Relaxed structures from a DFT study of interstitial O at the threading mixed (a+c) dislocation in AlN (P63mc)

They can include metastable forms and reference structures, such as a clean host or a free molecule. Learned potentials proposed many of the starting structures, and made any amorphous part.

The defect in the dipole's cell (Al336N336O), relaxed in r2SCAN:
673
Lattice="18.421 -18.8895 1.8583 18.7425 18.8895 -2.6399 0 0 9.9566" pbc="T T T"
N 13.561 11.787 -1.67
N 22.904 11.655 -1.54
Al 27.488 7.233 -1.411
N 16.726 11.742 -1.447
N 19.845 11.697 -1.411
Al 25.941 9.853 -1.269
N 21.583 14.376 -1.264
N 15.387 14.491 -1.259
N 18.514 14.418 -1.211
Al 26.07 4.574 -1.053
Al 24.437 7.206 -1.083
Al 13.502 9.944 -1.13
Al 15.114 7.207 -0.991
Al 22.881 9.872 -0.996
Al 24.47 12.521 -1.014
N 20.413 17.101 -0.953
Al 23.036 4.52 -0.85
Al 18.262 7.217 -0.88
Al 21.37 7.202 -0.91
Al 16.664 9.921 -0.924
Al 19.794 9.896 -0.881
Al 15.164 12.647 -0.882
N 17.336 17.158 -0.927
Al 27.898 2.015 -0.784
Al 16.834 4.519 -0.797
Al 19.957 4.521 -0.773
Al 18.318 12.6 -0.767
Al 21.419 12.57 -0.809
Al 31.411 1.225 -0.662
Al 24.842 1.848 -0.692
Al 34.512 0.999 -0.619
Al 18.675 1.823 -0.585
Al 21.762 1.821 -0.616
Al 20.102 15.288 -0.551
Al 17.013 15.338 -0.546
Al 26.661 -0.82 -0.435
N 31.877 4.678 -0.298
Al 18.928 18.014 -0.248
Al 9.446 0.455 -0.07
Al 33.415 3.702 -0.086
Al 28.676 -3.502 0.031
N 7.1 4.416 -0.012
Al 6.562 0.781 0.061
Al 3.509 0.871 0.074
Al 13.178 -3.683 0.233
N 28.977 4.642 0.324
N 8.835 7.099 0.302
Al 5.436 3.539 0.393
Al 30.354 -6.13 0.519
N 10.38 4.274 0.483
N 27.438 7.248 0.468
N 10.402 9.909 0.454
N 8.726 -4.671 0.636
Al 8.625 3.436 0.605
N 25.9 9.88 0.616
Al 11.769 -6.377 0.708
Al 30.551 3.888 0.729
Al 7.195 6.208 0.701
N 11.967 7.122 0.659
N 7.178 -7.28 0.794
N 26.055 4.554 0.827
N 24.416 7.209 0.803
N 13.52 9.955 0.787
Al 29.016 6.4 0.886
N 15.128 7.2 0.921
N 22.855 9.888 0.896
N 24.419 12.56 0.874
Al 10.258 -9.025 0.976
Al 10.278 -3.878 1.002
N 32.674 -1.585 0.967
N 13.678 4.417 0.966
N 23.043 4.508 1.042
Al 10.365 6.128 1.045
N 18.271 7.213 1.024
N 21.367 7.202 0.985
Al 27.473 9.004 1.04
N 16.669 9.932 0.983
N 19.784 9.907 1.018
N 15.164 12.674 1.025
N 27.941 1.944 1.099
N 16.853 4.5 1.11
N 19.972 4.509 1.127
N 18.296 12.624 1.136
N 21.382 12.599 1.087
Al 8.749 -6.419 1.205
N 5.835 -4.578 1.174
Al 32.324 -3.402 1.173
N 31.431 1.352 1.238
N 24.865 1.822 1.205
Al 11.936 8.978 1.205
N 29.562 -0.57 1.317
N 34.513 1.038 1.284
N 12.502 1.616 1.329
N 15.603 1.767 1.312
N 18.696 1.805 1.317
N 21.783 1.804 1.284
Al 25.983 6.342 1.304
N 20.041 15.325 1.346
N 16.94 15.369 1.345
Al 27.624 3.737 1.381
Al 13.557 6.264 1.423
Al 24.412 8.983 1.372
Al 13.514 11.8 1.382
N 7.804 -1.97 1.502
N 20.51 -0.904 1.516
N 23.59 -0.898 1.489
N 26.659 -0.846 1.458
Al 12.16 3.445 1.541
Al 22.929 6.306 1.541
Al 15.079 9.031 1.473
Al 22.918 11.651 1.549
N 4.742 -1.835 1.615
N 11.321 -1.33 1.633
N 14.349 -0.992 1.632
N 17.43 -0.915 1.561
Al 34.294 -0.793 1.645
Al 24.613 3.632 1.628
Al 16.715 6.32 1.602
Al 19.84 6.314 1.636
Al 18.225 9.017 1.595
Al 21.336 8.99 1.56
Al 16.7 11.732 1.632
N 18.875 18.056 1.648
N 22.328 -14.386 1.715
N 19.212 -14.337 1.734
Al 7.395 -3.751 1.734
N 19.228 -3.612 1.741
N 22.317 -3.615 1.708
N 25.439 -3.594 1.743
Al 15.32 3.588 1.717
Al 21.546 3.613 1.744
Al 19.838 11.689 1.669
Al 31.321 -0.537 1.77
N 9.418 0.487 1.793
Al 26.468 0.992 1.843
Al 18.448 3.618 1.772
N 33.389 3.775 1.784
Al 21.561 14.357 1.818
Al 15.292 14.466 1.761
N 16.154 -14.272 1.892
N 20.931 -11.687 1.872
N 24.079 -11.737 1.928
N 22.542 -9.022 1.925
N 20.928 -6.318 1.862
N 24.049 -6.325 1.89
N 16.167 -3.632 1.858
Al 23.364 0.92 1.916
Al 29.577 1.353 1.888
Al 18.469 14.398 1.857
Al 18.857 -17.971 1.965
N 17.834 -11.647 1.973
N 19.425 -8.994 1.953
N 25.687 -9.031 2.044
N 17.836 -6.309 1.954
Al 4.412 -3.644 1.993
N 28.634 -3.497 1.959
N 6.569 0.82 1.95
Al 14.126 0.838 2.008
N 3.524 0.899 1.972
Al 17.192 0.901 1.985
Al 20.274 0.91 1.962
Al 33.041 1.992 2.041
N 16.34 -8.981 2.128
N 27.195 -6.274 2.055
N 13.152 -3.758 2.099
Al 25.174 -1.763 2.15
Al 28.274 -1.643 2.138
Al 17.303 17.129 2.146
Al 20.382 17.077 2.121
Al 20.738 -15.294 2.221
N 14.769 -11.609 2.247
N 14.776 -6.343 2.181
Al 19.005 -1.8 2.197
Al 22.084 -1.798 2.16
Al 11.177 0.525 2.178
Al 17.669 -15.253 2.305
Al 15.941 -1.823 2.278
Al 9.491 -1.484 2.335
Al 6.356 -1.016 2.286
Al 3.26 -0.922 2.35
N 5.457 3.574 2.3
Al 22.474 -12.617 2.425
N 13.267 -8.977 2.447
Al 17.729 -4.507 2.445
Al 20.793 -4.507 2.36
Al 23.898 -4.501 2.361
Al 12.899 -1.969 2.395
Al 19.374 -12.581 2.454
Al 20.978 -9.904 2.507
Al 24.099 -9.932 2.548
Al 19.396 -7.202 2.516
Al 22.493 -7.215 2.479
N 30.39 -6.128 2.46
Al 27.05 -4.432 2.465
N 8.641 3.441 2.496
N 30.42 3.705 2.495
Al 16.318 -12.539 2.644
Al 17.897 -9.882 2.617
Al 25.629 -7.201 2.578
N 11.717 -6.345 2.587
Al 14.715 -4.553 2.65
N 7.221 6.223 2.61
N 11.727 -11.602 2.667
Al 27.24 -9.95 2.745
Al 16.341 -7.205 2.688
Al 8.199 1.597 2.654
Al 5.12 1.744 2.664
Al 2.039 1.803 2.672
Al 28.787 -7.13 2.843
N 10.151 -3.661 2.772
Al 31.964 4.601 2.812
N 28.96 6.357 2.766
Al 14.84 -9.858 2.879
N 10.207 -9 2.857
N 27.427 8.977 2.924
Al 13.299 -12.484 3.04
Al 13.297 -7.213 3.009
N 10.419 6.128 2.968
N 8.693 -6.364 3.084
Al 11.707 -4.557 3.104
Al 30.376 -4.314 3.075
N 32.134 -3.472 3.067
Al 7.101 4.376 3.051
N 11.972 8.967 3.123
N 27.526 3.668 3.246
N 25.931 6.31 3.19
Al 11.79 -9.859 3.265
N 13.586 6.25 3.333
N 24.375 8.966 3.261
N 13.538 11.826 3.297
N 12.143 3.454 3.434
Al 29.095 4.612 3.442
N 22.889 6.283 3.435
Al 8.803 7.084 3.363
N 15.097 9.032 3.382
N 22.903 11.656 3.438
Al 10.266 -7.252 3.451
N 34.239 -0.767 3.531
N 24.548 3.596 3.519
N 16.711 6.307 3.507
N 19.815 6.299 3.535
N 18.222 9.019 3.498
N 21.318 8.984 3.455
Al 10.361 9.897 3.519
N 16.712 11.759 3.541
N 7.293 -3.665 3.6
N 31.288 -0.56 3.646
N 15.299 3.567 3.624
N 21.498 3.583 3.643
Al 10.42 4.3 3.566
Al 27.489 7.232 3.567
N 19.843 11.7 3.568
N 26.409 0.961 3.745
N 18.414 3.593 3.676
Al 11.949 7.131 3.719
Al 25.941 9.853 3.709
N 21.586 14.377 3.711
N 15.422 14.552 3.674
Al 8.844 -4.628 3.754
N 23.311 0.884 3.817
N 29.522 1.295 3.776
Al 13.501 9.959 3.837
N 18.525 14.424 3.758
N 18.868 -17.944 3.865
Al 7.225 -7.261 3.892
N 4.34 -3.597 3.884
N 14.099 0.802 3.904
N 17.155 0.868 3.884
N 20.228 0.876 3.863
N 33.022 2.036 3.922
Al 26.068 4.577 3.924
Al 24.436 7.208 3.895
N 28.196 -1.664 4.036
Al 13.655 4.459 4.027
Al 15.112 7.213 3.984
Al 22.88 9.872 3.982
Al 24.47 12.521 3.964
N 20.418 17.105 4.022
N 20.752 -15.268 4.123
N 18.96 -1.835 4.095
N 22.036 -1.831 4.06
N 25.122 -1.797 4.053
Al 32.645 -1.647 4.052
N 11.157 0.555 4.053
Al 23.033 4.523 4.127
Al 18.26 7.22 4.098
Al 21.368 7.204 4.068
Al 16.657 9.933 4.053
Al 19.792 9.898 4.096
Al 15.151 12.707 4.088
N 17.349 17.177 4.052
N 17.672 -15.225 4.2
N 15.897 -1.863 4.173
N 9.433 -1.378 4.236
N 6.297 -0.961 4.188
N 3.203 -0.875 4.249
Al 27.886 2.022 4.185
Al 16.832 4.521 4.18
Al 19.954 4.523 4.205
Al 18.317 12.609 4.208
Al 21.419 12.572 4.168
N 19.371 -12.562 4.349
N 22.484 -12.595 4.327
Al 5.846 -4.599 4.272
N 17.681 -4.537 4.338
N 20.75 -4.534 4.258
N 23.845 -4.529 4.264
N 12.879 -2.024 4.273
Al 31.394 1.23 4.309
Al 24.83 1.858 4.282
N 20.97 -9.898 4.406
N 19.367 -7.213 4.412
N 22.477 -7.226 4.382
N 26.951 -4.475 4.359
Al 29.558 -0.51 4.441
Al 34.494 0.984 4.354
Al 12.503 1.682 4.399
Al 15.586 1.798 4.386
Al 18.672 1.824 4.393
Al 21.755 1.824 4.362
Al 20.111 15.29 4.425
Al 17.044 15.352 4.426
N 16.3 -12.517 4.53
N 17.874 -9.876 4.508
N 24.106 -9.929 4.455
N 25.628 -7.219 4.491
N 14.651 -4.59 4.533
Al 26.6 -0.774 4.544
N 8.148 1.662 4.545
Al 17.381 -17.036 4.589
N 16.295 -7.22 4.577
Al 7.749 -2.044 4.602
Al 17.411 -0.891 4.639
Al 20.482 -0.885 4.595
Al 23.552 -0.872 4.567
N 1.994 1.846 4.57
N 5.078 1.792 4.562
N 27.261 -9.967 4.66
Al 4.709 -1.866 4.693
Al 11.291 -1.211 4.728
Al 14.334 -0.95 4.709
N 31.874 4.67 4.677
Al 18.941 18.022 4.731
Al 19.248 -14.372 4.816
Al 22.348 -14.417 4.79
N 14.8 -9.866 4.765
N 28.794 -7.177 4.762
Al 19.208 -3.595 4.821
Al 22.276 -3.598 4.784
Al 25.349 -3.566 4.818
N 13.253 -12.506 4.918
N 13.238 -7.241 4.893
Al 20.915 -6.307 4.94
Al 16.163 -3.607 4.944
Al 28.362 -3.4 4.903
Al 9.445 0.456 4.909
Al 33.413 3.695 4.892
Al 16.212 -14.315 4.983
Al 20.944 -11.701 4.95
Al 24.072 -11.75 4.997
Al 19.435 -8.993 5.035
Al 22.535 -9.021 4.999
Al 17.839 -6.297 5.038
Al 24.021 -6.31 4.962
N 11.622 -4.638 4.971
N 29.971 -4.408 4.966
Al 6.56 0.78 5.039
N 7.099 4.416 4.966
Al 17.868 -11.663 5.06
N 11.742 -9.883 5.146
Al 25.664 -9.033 5.111
Al 27.162 -6.255 5.117
Al 3.504 0.87 5.051
Al 16.367 -8.981 5.218
Al 13.177 -3.683 5.212
Al 14.824 -11.634 5.342
N 10.208 -7.285 5.33
Al 14.796 -6.324 5.276
N 28.989 4.634 5.304
N 8.834 7.098 5.281
Al 5.434 3.539 5.371
N 27.442 7.245 5.446
N 10.394 9.909 5.437
Al 13.311 -8.99 5.542
N 10.379 4.273 5.461
Al 30.306 -6.187 5.577
N 8.726 -4.671 5.614
Al 8.624 3.435 5.583
N 11.967 7.118 5.636
N 25.902 9.878 5.594
Al 11.769 -6.377 5.687
Al 30.559 3.86 5.714
Al 7.195 6.207 5.68
Al 11.789 -11.631 5.766
N 7.178 -7.28 5.772
N 26.054 4.557 5.805
N 24.417 7.209 5.782
N 13.539 9.925 5.754
N 32.742 -1.475 5.945
N 13.678 4.415 5.944
Al 29.021 6.394 5.862
N 15.132 7.191 5.898
N 22.857 9.887 5.874
N 24.422 12.56 5.851
Al 10.258 -9.026 5.954
Al 10.279 -3.878 5.98
N 23.04 4.511 6.02
Al 10.364 6.127 6.023
N 18.271 7.211 6.002
N 21.367 7.202 5.963
Al 27.475 9.002 6.018
N 16.672 9.927 5.961
N 19.787 9.905 5.996
N 15.173 12.691 6.003
N 30.786 -3.82 6.114
N 27.934 1.951 6.072
N 16.854 4.498 6.088
N 19.971 4.509 6.105
N 18.307 12.624 6.112
N 21.387 12.598 6.065
Al 8.75 -6.419 6.183
N 5.837 -4.578 6.152
N 31.412 1.388 6.202
N 24.851 1.836 6.181
Al 11.939 8.974 6.178
Al 32.494 -3.272 6.303
N 29.544 -0.539 6.311
N 34.523 1.074 6.26
N 12.501 1.616 6.307
N 15.602 1.767 6.29
N 18.694 1.805 6.295
N 21.777 1.806 6.263
Al 25.985 6.344 6.282
N 20.07 15.327 6.324
N 17.025 15.373 6.333
N 26.596 -0.786 6.434
Al 27.626 3.742 6.356
Al 13.558 6.262 6.401
Al 24.414 8.983 6.35
Al 13.546 11.739 6.371
N 17.334 -16.996 6.485
N 7.805 -1.97 6.48
N 17.426 -0.915 6.539
N 20.501 -0.903 6.495
N 23.567 -0.891 6.465
Al 12.16 3.444 6.52
Al 22.929 6.308 6.519
Al 15.087 9.015 6.454
Al 21.338 8.989 6.538
Al 22.922 11.65 6.527
N 4.744 -1.834 6.593
N 11.321 -1.33 6.61
N 14.347 -0.993 6.611
Al 34.331 -0.744 6.641
Al 24.61 3.641 6.608
Al 16.717 6.316 6.58
Al 19.84 6.314 6.614
Al 18.229 9.014 6.572
Al 16.711 11.726 6.599
Al 19.844 11.684 6.646
N 18.899 18.063 6.628
N 22.327 -14.387 6.694
N 19.209 -14.34 6.711
Al 7.396 -3.751 6.712
N 19.219 -3.612 6.72
N 22.291 -3.614 6.687
N 25.353 -3.585 6.726
O 28.098 -3.268 6.662
Al 31.318 -0.538 6.74
Al 15.32 3.587 6.696
Al 21.545 3.615 6.722
N 20.93 -11.689 6.85
N 20.924 -6.319 6.841
N 16.163 -3.633 6.837
N 9.418 0.488 6.771
Al 26.45 1.029 6.833
Al 18.448 3.617 6.751
N 33.384 3.785 6.764
Al 18.518 14.393 6.843
Al 21.578 14.355 6.798
Al 15.428 14.466 6.793
Al 18.848 -17.975 6.941
N 16.151 -14.277 6.869
N 24.079 -11.735 6.907
N 19.424 -8.995 6.932
N 22.541 -9.024 6.903
N 17.834 -6.31 6.933
N 24.042 -6.322 6.87
N 6.569 0.82 6.928
N 3.525 0.901 6.95
Al 20.271 0.91 6.941
Al 23.357 0.926 6.895
Al 29.576 1.375 6.879
N 17.833 -11.649 6.951
N 25.689 -9.024 7.023
N 27.204 -6.23 7.032
Al 4.415 -3.644 6.97
Al 14.125 0.837 6.987
Al 17.19 0.901 6.964
Al 33.036 2.003 7.021
N 16.34 -8.983 7.107
N 13.151 -3.759 7.078
Al 22.072 -1.797 7.14
Al 25.145 -1.749 7.129
Al 28.201 -1.545 7.094
Al 17.337 17.134 7.128
Al 20.398 17.077 7.102
Al 20.735 -15.296 7.199
N 14.768 -11.613 7.226
N 14.775 -6.343 7.16
Al 19 -1.8 7.176
Al 11.177 0.525 7.156
Al 17.665 -15.259 7.282
Al 20.78 -4.509 7.34
Al 15.938 -1.823 7.256
Al 9.492 -1.485 7.314
Al 6.357 -1.016 7.264
Al 3.265 -0.921 7.327
N 5.458 3.575 7.278
Al 19.373 -12.583 7.431
Al 22.473 -12.617 7.403
N 13.267 -8.978 7.426
Al 17.725 -4.508 7.424
Al 23.858 -4.501 7.351
Al 12.898 -1.969 7.373
Al 20.977 -9.906 7.485
Al 24.1 -9.929 7.526
Al 19.394 -7.204 7.495
Al 22.49 -7.218 7.457
Al 25.633 -7.191 7.547
N 30.419 -6.254 7.49
Al 26.949 -4.401 7.453
N 8.641 3.442 7.474
N 30.416 3.709 7.486
Al 16.317 -12.542 7.623
N 11.728 -11.604 7.645
Al 17.896 -9.883 7.595
N 11.717 -6.346 7.565
Al 14.714 -4.554 7.629
Al 8.199 1.598 7.632
Al 5.121 1.745 7.642
N 7.223 6.226 7.589
Al 27.239 -9.951 7.726
Al 16.339 -7.207 7.667
Al 2.042 1.806 7.65
N 28.958 6.359 7.743
N 10.208 -9.001 7.835
N 10.152 -3.662 7.75
Al 31.96 4.608 7.793
Al 14.839 -9.86 7.857
Al 28.795 -7.133 7.856
N 10.419 6.129 7.946
N 27.427 8.977 7.901
Al 13.297 -12.491 8.017
Al 13.296 -7.214 7.987
Al 30.814 -4.398 7.953
Al 7.102 4.377 8.029
N 8.695 -6.365 8.062
Al 11.707 -4.558 8.082
N 11.975 8.965 8.096
Al 11.79 -9.861 8.243
N 32.454 -3.347 8.168
N 27.526 3.66 8.224
N 25.932 6.308 8.169
N 24.376 8.965 8.239
N 13.586 6.248 8.312
Al 8.805 7.088 8.342
Al 10.267 -7.254 8.429
N 12.143 3.453 8.412
Al 29.088 4.616 8.419
N 22.891 6.281 8.414
N 15.1 9.022 8.366
N 21.319 8.983 8.434
N 34.291 -0.732 8.53
N 24.552 3.59 8.5
Al 10.42 4.3 8.545
N 16.713 6.304 8.486
N 19.818 6.296 8.514
N 18.227 9.013 8.475
Al 10.373 9.905 8.498
N 7.296 -3.665 8.577
N 31.333 -0.549 8.612
N 15.299 3.566 8.602
N 21.501 3.582 8.621
Al 8.846 -4.629 8.732
N 26.429 0.946 8.738
N 18.416 3.591 8.655
Al 11.949 7.131 8.696
N 18.87 -17.937 8.843
N 20.233 0.876 8.842
N 23.32 0.881 8.797
N 29.537 1.291 8.767
Al 7.227 -7.262 8.87
N 4.351 -3.597 8.861
N 14.1 0.802 8.882
N 17.157 0.867 8.863
N 33.03 2.046 8.905
N 22.05 -1.831 9.042
N 25.151 -1.798 9.033
N 28.268 -1.728 8.978
Al 32.709 -1.635 9.013
N 11.159 0.555 9.031
Al 13.655 4.458 9.005
N 20.753 -15.265 9.101
N 18.966 -1.834 9.075
N 17.674 -15.215 9.176
N 20.765 -4.531 9.24
N 15.9 -1.863 9.152
N 9.435 -1.379 9.215
N 6.301 -0.96 9.166
N 3.213 -0.873 9.227
N 19.372 -12.559 9.327
N 22.486 -12.593 9.306
Al 5.852 -4.6 9.25
N 17.687 -4.536 9.317
N 23.89 -4.521 9.257
N 12.88 -2.024 9.251
N 20.972 -9.896 9.385
N 24.11 -9.923 9.433
N 19.371 -7.211 9.39
N 22.484 -7.221 9.361
N 27.096 -4.434 9.363
Al 29.598 -0.538 9.395
Al 12.503 1.682 9.378
Al 15.587 1.797 9.365
N 16.3 -12.514 9.509
N 17.875 -9.874 9.487
N 25.644 -7.205 9.461
N 14.653 -4.59 9.512
Al 23.574 -0.876 9.547
N 8.15 1.663 9.523
N 2 1.849 9.549
N 5.081 1.793 9.541
Al 17.388 -17.021 9.57
N 27.266 -9.959 9.642
N 16.297 -7.219 9.555
Al 7.752 -2.044 9.58
Al 17.414 -0.891 9.618
Al 20.491 -0.886 9.573
N 14.8 -9.864 9.743
Al 4.716 -1.867 9.672
Al 11.293 -1.211 9.707
Al 14.336 -0.95 9.687
Al 19.25 -14.368 9.794
Al 22.349 -14.415 9.768
N 28.81 -7.151 9.764
N 30.385 -4.327 9.82
Al 19.216 -3.595 9.8
Al 22.3 -3.597 9.765
Al 25.426 -3.559 9.802
N 13.251 -12.502 9.896
Al 20.946 -11.699 9.929
N 13.239 -7.24 9.871
Al 20.92 -6.306 9.919
Al 24.032 -6.308 9.942
N 11.622 -4.638 9.95
Al 16.166 -3.607 9.922
Al 16.211 -14.31 9.962
Al 17.869 -11.661 10.038
Al 24.074 -11.747 9.976
Al 19.436 -8.992 10.013
Al 22.537 -9.018 9.978
Al 17.841 -6.297 10.016
N 11.742 -9.882 10.125
Al 25.669 -9.026 10.09
Al 27.176 -6.251 10.105
Al 16.368 -8.98 10.196
Al 14.823 -11.632 10.319
N 10.208 -7.284 10.308
Al 14.797 -6.323 10.254
Al 13.311 -8.989 10.52
Al 11.787 -11.629 10.744
N 17.347 -16.984 11.468
